Simulation summary

Ta2Se9 (C2/c) / r2SCAN+rVV10 / energy of formation -0.52 eV per atom